DFT results

Crystal & Space group & Case & Method & Remark & Result \\
\hline
CdZnSSe & P3m1, no. 156 & +1.12% shear deformation between [0001] and [11$\bar{2}$0] & DFT-PBE & - & elastic strain energy 0.173 meV/atom; tangential stress 0.198 GPa \\
CdZn$_5$O$_6$ & Cm, no. 8 & under biaxial strain of -1.2% in the (100) plane & DFT (LDA) & doubtful & elastic strain energy 2.541 meV/atom \\
trigonal LiNbO$_3$ & - & uniaxial [0001] strain of +1.6% & PET-OMat-S+D3(BJ) (machine-learned potential) & - & elastic strain energy 1.602 meV/atom; applied uniaxial stress (σ > 0 for tension) 3.019 GPa \\
CoNiCu & I4mm, no. 107 & uniaxial [110] strain of -1% & PET-OMat-S (machine-learned potential) & - & elastic strain energy 0.402 meV/atom; applied uniaxial stress (σ > 0 for tension) -1.156 GPa \\
CoPdPt$_2$Ge$_2$Si$_2$ & I4mm, no. 107 & under biaxial strain of +0.5% in the (001) plane & PET-OMAD-S (machine-learned potential) & - & elastic strain energy 0.545 meV/atom; mean in-plane stress σ$_∥$ (positive = tensile) 1.210 GPa \\
ordered Hf$_{0.5}$Zr$_{0.5}$Se$_2$ & Pc, no. 7 & under biaxial strain of -2% in the (010) plane & PET-OMat-S (machine-learned potential) & - & elastic strain energy 7.710 meV/atom; mean in-plane stress σ$_∥$ (positive = tensile) -2.663 GPa \\
BaPbHf$_2$O$_6$ & Pmm2, no. 25 & uniaxial [001] strain of +1.6% & SCAN & - & elastic strain energy 2.122 meV/atom; applied uniaxial stress (σ > 0 for tension) 2.850 GPa \\
MnFeCoNi & P2/m, no. 10 & ε$_{biax}$ = -2.25% in the (001) plane, all other strains zero & DFT-PBE & doubtful & elastic strain energy 10.24 meV/atom \\
SnO2 & - & sheet, -1% uniaxial strain in its plane, at right angles to a shortest lattice vector & PET-OMat-S (machine-learned potential) & - & elastic strain energy 1.108 meV/atom; in-plane uniaxial stress (+ tensile, − compressive) -1.182 N/m \\
GeSi$_2$N$_4$ & Cc, no. 9 & uniaxial [100] strain of -0.8% & DFT-PBE & - & elastic strain energy 0.466 meV/atom; applied uniaxial stress (σ > 0 for tension) -1.716 GPa \\
Pt$_2$Ni$_6$GeSi$_7$ & Pm, no. 6 & under biaxial strain of -3% in the (001) plane & SevenNet-0 (machine-learned potential) & - & elastic strain energy 11.51 meV/atom; mean in-plane stress σ$_∥$ (positive = tensile) -4.729 GPa \\
CdSb-type ZnSb & - & uniaxial [100] strain of +2% & MACE-MPA-0+D3(BJ) (machine-learned potential) & - & elastic strain energy 1.594 meV/atom; applied uniaxial stress (σ > 0 for tension) 1.052 GPa \\
GaN & - & under biaxial strain of -1.5% in the (0001) plane & DFT-r2SCAN & - & elastic strain energy 7.947 meV/atom; mean in-plane stress σ$_∥$ (positive = tensile) -7.268 GPa \\
MnFePt$_3$Ni$_3$ & P$\bar{4}$m2, no. 115 & under biaxial strain of -1.5% in the (001) plane & MACE-MPA-0 (machine-learned potential) & - & elastic strain energy 5.598 meV/atom; mean in-plane stress σ$_∥$ (positive = tensile) -4.618 GPa \\
Ru$_2$Rh & C2/c, no. 15 & ε = +2.4% along [001], all other strain components zero & PET-OMat-S (machine-learned potential) & - & elastic strain energy 11.10 meV/atom; applied uniaxial stress (σ > 0 for tension) 10.60 GPa \\
rutile TiO2 & P42/mnm & +1.5% uniaxial strain along [001], other dimensions held & WC & - & elastic strain energy 3.490 meV/atom; applied uniaxial stress (σ > 0 for tension) 7.120 GPa \\
MgCd2ZnSe4 & I-4 & -2.4% biaxial strain in the (001) plane & PET-OMat-S (machine-learned potential) & - & elastic strain energy 5.330 meV/atom; mean in-plane stress σ$_∥$ (positive = tensile) -1.319 GPa \\
TiWRu$_2$ & P4/mmm, no. 123 & under biaxial strain of +1.5% in the (001) plane & PET-OMAD-S (machine-learned potential) & - & elastic strain energy 6.145 meV/atom; mean in-plane stress σ$_∥$ (positive = tensile) 4.488 GPa \\
tetragonal BiOCl & P4/nmm, no. 129 & uniaxial [110] strain of +4.5% & revPBE+D3(BJ) & - & elastic strain energy 14.72 meV/atom; applied uniaxial stress (σ > 0 for tension) 5.401 GPa \\
Fe$_4$Ni & C2/m, no. 12 & under biaxial strain of +3% in the (100) plane & DFT-r2SCAN & doubtful: it includes the strain energy of another functional's geometry & elastic strain energy -12.40 meV/atom \\
Fe9CoPd2 & P4/mmm & +1.5% biaxial strain in the (001) plane, other dimensions held & PET-OMat-S (machine-learned potential) & - & elastic strain energy 5.563 meV/atom; mean in-plane stress σ$_∥$ (positive = tensile) 4.622 GPa \\
defect chalcopyrite CdGa2Te4 & I-4 & -2% biaxial strain in the (100) plane & PET-OMAD-S+D3(BJ) (machine-learned potential) & - & elastic strain energy 4.321 meV/atom; mean in-plane stress σ$_∥$ (positive = tensile) -1.217 GPa \\
Al$_3$V$_3$N$_8$ & P$\bar{6}$, no. 174 & +0.75% shear deformation between [1$\bar{1}$00] and [0001] & PET-OMat-S (machine-learned potential) & - & elastic strain energy 0.095 meV/atom; tangential stress 0.317 GPa \\
In$_2$GaAlO$_6$ & R3, no. 146 & under biaxial strain of -0.75% in the (11$\bar{2}$0) plane & SevenNet-l3i5 (machine-learned potential) & - & elastic strain energy 1.089 meV/atom; mean in-plane stress σ$_∥$ (positive = tensile) -2.136 GPa \\
2H-GaSb & - & under biaxial strain of +1% in the (0001) plane & vdW-DF-C09 & - & elastic strain energy 2.130 meV/atom; mean in-plane stress σ$_∥$ (positive = tensile) 1.130 GPa \\
ordered Ga$_{0.8}$Al$_{0.2}$P & R3m, no. 160 & +2.25% shear deformation between [11$\bar{2}$0] and [1$\bar{1}$00] & PET-OMat-S+D3(BJ) (machine-learned potential) & - & elastic strain energy 1.816 meV/atom; tangential stress 1.242 GPa \\
In$_2$GaN$_3$ & Cm, no. 8 & under biaxial strain of -1% in the (010) plane & PET-MAD-S 1.6 (machine-learned potential) & - & elastic strain energy 2.316 meV/atom; mean in-plane stress σ$_∥$ (positive = tensile) -2.687 GPa \\
PbSrHf$_2$O$_6$ & Pmm2, no. 25 & +2.25% shear deformation between [010] and [100] & SevenNet-l3i5 (machine-learned potential) & - & elastic strain energy 1.717 meV/atom; tangential stress 1.698 GPa \\
InGa$_2$P$_3$ & I$\bar{4}$m2, no. 119 & under biaxial strain of +2.25% in the (110) plane & PET-OMat-S (machine-learned potential) & - & elastic strain energy 7.723 meV/atom; mean in-plane stress σ$_∥$ (positive = tensile) 2.349 GPa \\
SnSiO4 & Cmmm & +1% biaxial strain in the (001) plane & DFT-PBEsol & - & elastic strain energy 2.259 meV/atom; mean in-plane stress σ$_∥$ (positive = tensile) 3.964 GPa \\
WMo$_3$S$_4$Se$_4$ & P3m1, no. 156 & uniaxial [11$\bar{2}$0] strain of -3% & PBE+D3(BJ) & - & elastic strain energy 11.52 meV/atom; applied uniaxial stress (σ > 0 for tension) -6.808 GPa \\
21R-SiC & - & ε$_{biax}$ = +1.5% in the (11$\bar{2}$0) plane, all other strains zero & EDIP (force field) & - & elastic strain energy 8.068 meV/atom; mean in-plane stress σ$_∥$ (positive = tensile) 8.161 GPa \\